Simulation summary

crystal, symmetry, method, result
α-bismuth octaborate, -, r2SCAN, O 2p orbital occupancy per atom 4.9; occupied O 2p band centre relative to the VBM -3.48 eV
YRuCuSi2 (yttrium ruthenium copper silicide), I-4m2, r2SCAN, Y 4d orbital occupancy per atom 2.2; Y 4d-band center vs. EF (occupied states) -2.87 eV; Ru 4d orbital occupancy per atom 7.6; Ru 4d-band center vs. EF (occupied states) -2.70 eV; Cu 3d orbital occupancy per atom 9.6; Cu 3d-band center vs. EF (occupied states) -4.01 eV
Ag4AsSe5, I4, r2SCAN, Ag 4d orbital occupancy per atom 9.7; Ag 4d-band center vs. EF (occupied states) -4.05 eV; As 4s orbital occupancy per atom 1.8; As 4s-band center vs. EF (occupied states) -10.76 eV; As 4p orbital occupancy per atom 2.8; Se 4p orbital occupancy per atom 4.6
Ta6Cr5Mn intermetallic, Immm, r2SCAN, Ta 5d orbital occupancy per atom 4.0; Ta 5d-band center vs. EF (occupied states) -2.26 eV; Cr 3d orbital occupancy per atom 5.2; Cr 3d-band center vs. EF (occupied states) -1.59 eV; Mn 3d orbital occupancy per atom 5.9; Mn 3d-band center vs. EF (occupied states) -1.67 eV
HfCo2Zn intermetallic, P4/mmm, r2SCAN, Hf 5d orbital occupancy per atom 3.4; Hf 5d-band center vs. EF (occupied states) -2.87 eV; Co 3d orbital occupancy per atom 8.0; Co 3d-band center vs. EF (occupied states) -2.04 eV; Zn 3d orbital occupancy per atom 9.9; Zn 3d-band center vs. EF (occupied states) -7.29 eV
NaVTeO6, P-31c, r2SCAN, V 3d orbital occupancy per atom 2.8; occupied V 3d band centre relative to the VBM -3.08 eV; Te 5s orbital occupancy per atom 0.7; occupied Te 5s band centre relative to the VBM -8.66 eV; Te 5p orbital occupancy per atom 1.2; occupied Te 5p band centre relative to the VBM -4.90 eV
Pd5Cu2Au5 intermetallic, C2/m, r2SCAN, Pd 4d orbital occupancy per atom 9.4; Pd 4d-band center vs. EF (occupied states) -2.19 eV; Cu 3d orbital occupancy per atom 9.8; Cu 3d-band center vs. EF (occupied states) -2.04 eV; Au 5d orbital occupancy per atom 9.7; Au 5d-band center vs. EF (occupied states) -4.20 eV
ordered Hf0.5Zr1.5Au, P4mm, r2SCAN, Hf 5d orbital occupancy per atom 3.0; Hf 5d-band center vs. EF (occupied states) -2.04 eV; Zr 4d orbital occupancy per atom 3.1; Zr 4d-band center vs. EF (occupied states) -1.73 eV; Au 5d orbital occupancy per atom 9.5; Au 5d-band center vs. EF (occupied states) -5.35 eV
Ca5Sb4 (calcium antimonide), Cmce, r2SCAN+rVV10, Sb 5s orbital occupancy per atom 1.8; Sb 5s-band center vs. EF (occupied states) -8.95 eV; Sb 5p orbital occupancy per atom 4.7; Sb 5p-band center vs. EF (occupied states) -2.10 eV
Sc2TaAl9 intermetallic, P4/mmm, r2SCAN, Sc 3d orbital occupancy per atom 2.2; Sc 3d-band center vs. EF (occupied states) -2.26 eV; Ta 5d orbital occupancy per atom 4.4; Ta 5d-band center vs. EF (occupied states) -2.92 eV; Al 3p orbital occupancy per atom 2.2; Al 3p-band center vs. EF (occupied states) -4.07 eV
Zr3GaO (zirconium gallium oxide), Cmcm, r2SCAN, O 2p orbital occupancy per atom 4.8; O 2p-band center vs. EF (occupied states) -7.07 eV
Na3NbO4, P2/c, r2SCAN, Nb 4d orbital occupancy per atom 2.6; occupied Nb 4d band centre relative to the VBM -2.99 eV; O 2p orbital occupancy per atom 5.1; occupied O 2p band centre relative to the VBM -1.49 eV
SnSb3Se6, P21/m, r2SCAN+rVV10, Se 4p orbital occupancy per atom 4.4; Se 4p-band center vs. EF (occupied states) -2.72 eV
C20H10Cl2N2, C2/c, r2SCAN+rVV10, C 2p orbital occupancy per atom 2.7; occupied C 2p band centre relative to the VBM -4.99 eV; H 1s orbital occupancy per atom 0.7; occupied H 1s band centre relative to the VBM -5.85 eV; N 2p orbital occupancy per atom 3.5; occupied N 2p band centre relative to the VBM -3.89 eV
C9H8N4O2S, P-1, r2SCAN+rVV10, N 2p orbital occupancy per atom 3.2; occupied N 2p band centre relative to the VBM -5.26 eV; S 3p orbital occupancy per atom 3.9; occupied S 3p band centre relative to the VBM -3.59 eV
SrMg2Bi2, I4/mmm, r2SCAN+rVV10, Bi 6s orbital occupancy per atom 1.9; occupied Bi 6s band centre relative to the VBM -10.96 eV; Bi 6p orbital occupancy per atom 4.8; occupied Bi 6p band centre relative to the VBM -2.43 eV
La2Au3Al5 intermetallic, Ibam, r2SCAN, Al 3p orbital occupancy per atom 2.3; Al 3p-band center vs. EF (occupied states) -2.98 eV
FeGeOTe, P4/nmm, r2SCAN, O 2p orbital occupancy per atom 5.2; O 2p-band center vs. EF (occupied states) -5.10 eV; Te 5s orbital occupancy per atom 1.8; Te 5s-band center vs. EF (occupied states) -11.71 eV; Te 5p orbital occupancy per atom 4.1; Te 5p-band center vs. EF (occupied states) -3.42 eV
Ni2S (nickel sulfide), C2/c, r2SCAN, Ni 3d orbital occupancy per atom 8.9; Ni 3d-band center vs. EF (occupied states) -2.19 eV; S 3p orbital occupancy per atom 4.6; S 3p-band center vs. EF (occupied states) -6.56 eV
CrIr5, P-62m, r2SCAN, Cr 3d orbital occupancy per atom 5.0; Cr 3d-band center vs. EF (occupied states) -2.47 eV; Ir 5d orbital occupancy per atom 7.8; Ir 5d-band center vs. EF (occupied states) -4.07 eV
C16H13Cl2FN2OS, P-1, r2SCAN+rVV10, F 2p orbital occupancy per atom 5.2; occupied F 2p band centre relative to the VBM -6.66 eV
Ti6Rh5Cu intermetallic, Immm, r2SCAN, Ti 3d orbital occupancy per atom 2.8; Ti 3d-band center vs. EF (occupied states) -2.48 eV; Rh 4d orbital occupancy per atom 8.3; Rh 4d-band center vs. EF (occupied states) -3.54 eV; Cu 3d orbital occupancy per atom 9.7; Cu 3d-band center vs. EF (occupied states) -3.57 eV
BaZn intermetallic, P63/mmc, r2SCAN+rVV10, Ba 5p orbital occupancy per atom 6.0; Ba 5p-band center vs. EF (occupied states) -14.46 eV; Zn 3d orbital occupancy per atom 10; Zn 3d-band center vs. EF (occupied states) -7.42 eV
NaMgNpBr6 (sodium magnesium neptunium bromide), P-31c, r2SCAN+U, Np 6d orbital occupancy per atom 1.7; Np 5f orbital occupancy per atom 4.2; occupied Np 5f band centre relative to the VBM -0.32 eV; Br 4p orbital occupancy per atom 5.5; occupied Br 4p band centre relative to the VBM -2.45 eV